Simulation summary

MACE-MPA-0 (machine-learned potential) gives GeC (P3m1, #156) ((0001) plane strained biaxially by -1.5%) a lowest zone-center optical phonon frequency (negative if imaginary) of 89.44 1/cm.
PET-OMat-S (machine-learned potential) gives Y2ScAlN4 (R-3m) a lowest zone-center optical phonon frequency (negative if imaginary) of 97.85 1/cm.
PBE predicts that TiO$_{2}$-II (Pbcn, #60) ((010) plane strained biaxially by -1.5%) has a lowest zone-center optical phonon frequency (negative if imaginary) of 145.0 1/cm, an average high-frequency dielectric constant of 7.328 and a long-wavelength refractive index n$_{∞}$ averaged over polarisation directions of 2.707. When unstrained TiO2 (anatase, I41/amd) is measured, the refractive index is 2.54 (at 550 nm, mean over crystal directions). When unstrained TiO2 (rutile, P42/mnm) is measured, the electronic permittivity is 7.37 (weighted mean over directions).
MACE-MPA-0 (machine-learned potential) gives Ag$_{6}$AlSn (Pmm2, #25) a lowest zone-center optical phonon frequency (negative if imaginary) of 53.66 1/cm.
PBEsol predicts that CoCu$_{5}$Sn$_{6}$ (P-3m1, #164) has a lowest zone-center optical phonon frequency (negative if imaginary) of 58.50 1/cm.
MACE-MPA-0 (machine-learned potential) gives AlGaB$_{2}$P$_{4}$ (P-42m, #111) a lowest zone-center optical phonon frequency (negative if imaginary) of 110.8 1/cm.
PBE gives Al$_{4}$As$_{3}$Sb (R3m, #160) ((0001) plane strained biaxially by -2%) a lowest zone-center optical phonon frequency (negative if imaginary) of 46.99 1/cm.
CHGNet 0.3.0+D3(BJ) (machine-learned potential) predicts that 1T-HfSe$_{2}$ ((0001) plane strained biaxially by -1%) has a lowest zone-center optical phonon frequency (negative if imaginary) of 95.97 1/cm.
PBE predicts that hcp Ag (P63/mmc) (+0.75% biaxial strain in the (0001) plane) has a lowest zone-center optical phonon frequency (negative if imaginary) of 66.75 1/cm.
r²SCAN+D3(BJ)-ATM predicts that β-InSe (P6$_{3}$/mmc, #194) ((0001) plane strained biaxially by -1.5%) has a lowest zone-center optical phonon frequency (negative if imaginary) of 15.71 1/cm.
SevenNet-l3i5 (machine-learned potential) predicts that MgGe2TeO6 (Fm-3m) has a lowest zone-center optical phonon frequency (negative if imaginary) of -289.8 1/cm.
PET-MAD-S 1.6+D3(BJ) (machine-learned potential) predicts that SnSi6C7 (R3m) has a lowest zone-center optical phonon frequency (negative if imaginary) of 84.56 1/cm.
LDA predicts that LaGe3 (Pm-3m) has a lowest zone-center optical phonon frequency (negative if imaginary) of -52.14 1/cm.
PET-MAD-S 1.6 (machine-learned potential) predicts that GeBiSbS4 (I-4m2) has a lowest zone-center optical phonon frequency (negative if imaginary) of -184.6 1/cm.
rigid-ion Morse (force field) gives cubic SrTiO3 (Pm-3m) (-2% biaxial strain in the (111) plane) a lowest zone-center optical phonon frequency (negative if imaginary) of 165.8 1/cm.
PBE+D3 predicts that trigonal Te (+4.5% shear deformation between [1-100] and [0001]) has a lowest zone-center optical phonon frequency (negative if imaginary) of 76.52 1/cm.
PBE+D3(BJ) gives HfSSe (P3m1) a lowest zone-center optical phonon frequency (negative if imaginary) of 111.2 1/cm.
PBE predicts that GaAl$_{2}$NP$_{2}$ (P3m1, #156) has a lowest zone-center optical phonon frequency (negative if imaginary) of 85.31 1/cm.
PBE+D3 predicts that Ga$_{2}$PAs (P3m1, #156) has a lowest zone-center optical phonon frequency (negative if imaginary) of 62.89 1/cm.
PET-OMat-S (machine-learned potential) predicts that RuMoN$_{2}$ (P-3m1, #164) has a lowest zone-center optical phonon frequency (negative if imaginary) of -227.2 1/cm.
PBEsol predicts that SnAl$_{2}$ (P-3m1, #164) has a lowest zone-center optical phonon frequency (negative if imaginary) of 46.26 1/cm.
MACE-MPA-0 (machine-learned potential) gives Cs$_{2}$Zn$_{3}$N$_{2}$O (P6/mmm, #191) a lowest zone-center optical phonon frequency (negative if imaginary) of -113.0 1/cm.
revPBE gives TaTiN2 (P4/mmm) (+2.4% biaxial strain in the (001) plane, other dimensions held) a lowest zone-center optical phonon frequency (negative if imaginary) of 131.1 1/cm.
PET-OMAD-S (machine-learned potential) gives CaGaGeH (P3m1, #156) a lowest zone-center optical phonon frequency (negative if imaginary) of 143.4 1/cm.